Simulation summary

zinc-blende SiC, Hf substitutional on Si, 1 × 10²⁰ neutral defects per cubic centimeter by PBEsol (partly with r2SCAN force constants) + T-matrix and Boltzmann transport (remark: the same calculation in r2SCAN missed its lab check; from a small supercell, whose images affect the defect strongly) → mean inverse phonon lifetime at 2 THz from defect-induced force-constant changes alone 0.25 ns⁻¹, mean inverse phonon lifetime at 3 THz from defect-induced force-constant changes alone 1.4 ns⁻¹, mean inverse phonon lifetime at 4 THz from defect-induced force-constant changes alone 5.6 ns⁻¹, mean inverse phonon lifetime at 6 THz from defect-induced force-constant changes alone 69 ns⁻¹, mean inverse phonon lifetime at 8 THz from defect-induced force-constant changes alone 110 ns⁻¹, mean inverse phonon lifetime at 12 THz from defect-induced force-constant changes alone 24 ns⁻¹